First-principles data

Calculations on rhombohedral Ga$_{5}$P$_{4}$As [R3m, #160] with DFT-PBEsol yield a formation energy of -0.38 eV per atom. Calculations on orthorhombic Rh$_{2}$Pt [Immm, #71] with PBEsol+DMFT yield a computed band gap of 0.00 eV. Calculations on orthorhombic AlBN$_{2}$ [Pmn2$_{1}$, #31] (-1.5% (001) biaxial strain, out-of-plane dimension fixed) with DD-PBE0 yield a computed band gap of 6.13 eV. With DFT-PBEsol, we obtain for LaPtSi2 [R-3m] a density of states within about 0.2 eV of the Fermi level of 0.378 states/eV per atom, a mean Fermi velocity of 5.601 10⁵ m/s, a shear modulus (Hill average) of 59.62 GPa, a Young's modulus (Hill average) of 154.0 GPa, an elastic constant C11 of 242.5 GPa and an elastic constant C12 of 106.2 GPa. Calculations on B31 nickel monosilicide with PBEsol+DMFT yield a largest lasting moment of a d shell in the paramagnet of 0.040 μB, a largest instantaneous moment of a d shell of 0.973 μB and a mass enhancement of the quasiparticles of 1.107. Calculations on orthorhombic SrGeSn$_{2}$O$_{6}$ [Imm2, #44] with DFT-PBEsol (remark: doubtful: this method may have relaxed the cell to another structure than the given one) yield a computed smallest direct gap of 2.254 eV. Calculations on Al3GaGeO8 [Cm] with DFT-r2SCAN yield a formation energy of -2.72 eV per atom. Calculations on AgAuZnCl4 [I-4] with DFT-PBEsol yield an electron effective mass of 0.33 electron masses. With DFT-r2SCAN, we obtain for HfTi4MoN6 [P4/mmm] a density of states within about 0.4 eV of the Fermi level of 0.473 states/eV per atom. Calculations on tetragonal Al$_{2}$AsSb [P$\bar{4}$m2, #115] (+2.4% (001) biaxial strain, out-of-plane dimension fixed) with DFT-HSE06 yield a computed band gap of 1.31 eV. With PBEsol+D3, we obtain for monoclinic Cs$_{3}$KLi$_{2}$P$_{2}$ [Pm, #6] a computed smallest direct gap of 1.119 eV. Calculations on orthorhombic BAlAs$_{2}$ [Pmm2, #25] (+3% (001) biaxial strain, out-of-plane dimension fixed) with PET-OMat-S+D3(BJ) (machine-learned potential) yield a lowest optical phonon at the zone centre (negative if imaginary) of 64.94 cm⁻¹.